cotunnite-type calcium difluoride (0 1 0), 7.1 Å slab by HSE06@PBE => E_vac − E_CBM 1.01 eV
TiVS2, (010) slab, roughly 12 angstroms thick, using the ordered phase's crystallographic axes by LDA (VWN) => calculated electronic band gap 0.00 eV
wurtzite zinc monosulfide (11-20), 7.7 Å slab by HSE06@PBE => calculated direct band gap 3.764 eV [measured: bulk ZnS (2H, P63mc): band gap = 3.91 eV (2 K, gap at Gamma)]
rutile titanium(IV) oxide by r2SCAN => calculated electronic band gap 2.21 eV [measured: band gap = 3.05 eV (rutile, crystalline)]
In3GaN4 in Pm by HSE06@PBE => calculated widest gap in the density of states around EF 1.075 eV, calculated gap between the highest occupied and lowest unoccupied levels 1.075 eV
ferrite (elemental iron), (0 0 1) surface plane, 8.5 Å slab by RPBE => calculated electronic band gap 0.00 eV [measured: bulk Fe (Im-3m): band gap = 0 eV (a metal, no gap)]
Li4Cl3Br (0 1 0) in C2/m, 3.6 Å slab by PBE => E_vac − E_CBM 1.97 eV
MgZnO2 in P3m1 by r2SCAN (remark: doubtful: it includes the strain energy of another functional's geometry) => formation enthalpy -2.30 eV per atom
CdMnS2 (11-20) in R3m, 8.2 Å slab by PBE (remark: not the ground state) => valence band maximum below the vacuum level 4.86 eV
beta-indium(II) selenide, cadmium on the indium site (Cd_In), biaxial ε∥ = -4.5% on (0001), doping level 1/16 by HSE03 (remark: doubtful) => total spin moment ms of the cell 0.500 μ_B, largest atomic spin magnetic moment 0.035 μ_B
CoPd (1 0 0) in Pmmn, 6.6 Å slab by LDA => vacuum work function 4.55 eV
Zn2STe in R3m, neutral zinc antisite on the tellurium site (Zn_Te), simulation box of 28 atoms by r2SCAN => mean radial displacement of the defect's first coordination shell (positive outward) -0.183 Å, max. displacement of host atoms 0.391 Å
MoReS4 in Pmma, 2D sheet, number of layers: 1 by LDA => DOS within ~0.2 eV of EF 0.503 states/eV per atom
BaCu (10-10) in P6_3/mmc, 3.9 Å slab by PET-MAD-S 1.6 (machine-learned potential) => E_surf 0.65 J/m^2
SnSi5Ge6 in P3m1, B substituting for Si (site 2 of 5), 1 in 20 by PBE (remark: doubtful) => total spin moment ms of the cell 0.001 μ_B, largest atomic spin magnetic moment 0.000 μ_B
CdZnO2 (11-20) in R3m, 6.6 Å slab by LDA => average nearest-neighbor distance 1.932 Å, slab thickness between the outermost nuclei 5.401 Å, minimum interatomic distance 1.833 Å
TaSe2 (tantalum(IV) selenide) in P6_3/mmc, 2D sheet, 2L by PBE+D3(BJ) => average nearest-neighbor distance 2.598 Å, height difference Δz between the highest and lowest atoms 9.730 Å, average layer-to-layer distance 6.360 Å
KIr4O8 in I4/m, neutral O vacancy (site 2 of 2), 26-atom cell, from the pure elements by MACE-MPA-0 (machine-learned potential) => energy of formation 3.19 eV
K2Au2GeSe4 in Fddd, (010) surface, 10.5 Å film by PBE => E_surf 0.15 J/m^2
BaH2 (barium dihydride) in Pnma, lanthanum on the barium site (La_Ba), substitution level 1/8 by PBEsol+D3(BJ) (remark: doubtful: it includes the strain energy of another functional's geometry) => substitution energy 0.50 eV
Zn2SeTe in P3m1, P substituting for Te, 1 in 9 by SevenNet-l3i5+D3(BJ) (machine-learned potential) => substitution energy 0.55 eV
BiSbSe3 in R3m, sheet, 1 layer by LDA => calculated electronic band gap 0.59 eV
TiNiCd in P-62m by PBEsol => calculated electronic band gap 0.00 eV
RbCu4S3 in P4/mmm, phosphorus on the sulfur site (P_S) (8-fold site), substitution level 1/12 by PBE => DOS within ~0.4 eV of EF 0.405 states/eV per atom
SrF2 (strontium difluoride), (110) slab, thickness ≈ 8 Å by optB88-vdW => E_vac − E_CBM 1.17 eV
monoclinic aluminum orthoniobate (1 0 0), 5.8 Å slab by r2SCAN => valence band maximum below the vacuum level 7.93 eV
LaFe4Sb12 in Im-3, cobalt on the iron site (Co_Fe), dopant: Co, 25% by PBEsol => total spin moment ms of the cell 0.000 μ_B, largest atomic spin magnetic moment 0.000 μ_B
Au5CuSn6 in R-3 by PBE => formation enthalpy -0.16 eV per atom
KRb3NiHgO4 in Amm2 by PBE+U => largest atomic spin magnetic moment 1.544 μ_B
ZrNi4As2 in P4_2/mnm by PBEsol => lattice parameter a 6.992 Å, unit cell dimension c 3.719 Å, crystal density 8.693 g/cm^3, average nearest-neighbor distance 2.396 Å, mean separation ⟨d⟩ between zirconium and its 18 closest neighbors 3.004 Å
AlTaO4 in P2/c, (001) surface, 7.4 Å film by PBE => E_surf 1.46 J/m^2
Mg2AgZn (1 1 0) in Fm-3m, 7.0 Å slab by PBE => average nearest-neighbor distance 2.862 Å, slab thickness between the outermost nuclei 4.820 Å, minimum interatomic distance 2.840 Å